An O atom (bonded to 3 In at 2.05 to 2.13 Å) in a-InGaO (In:Ga = 3:1) (no defects, quench #8) was studied in HSE06 on r2SCAN geometries (remark: such values missed their lab check; a learned potential made the glass), where its ¹⁷O NMR quadrupolar coupling parameter C_Q equals 5.63 MHz.
gaseous Cr(CO)5(PH3)⁺ (doublet, cation of: pentacarbonyl(phosphine)chromium) was studied in ωB97X-D3(BJ), where its Hirshfeld charge of the chromium atom equals 0.25 e, its Hirshfeld q_min(CO ligand) equals 0.08 e, its most positive Hirshfeld charge on a single CO ligand equals 0.12 e, its net charge on coordinated phosphine from Hirshfeld population analysis equals 0.33 e, its Hirshfeld spin population on the Cr atom equals 0.86 and its lowest Hirshfeld spin population among the carbonyl ligands equals 0.02.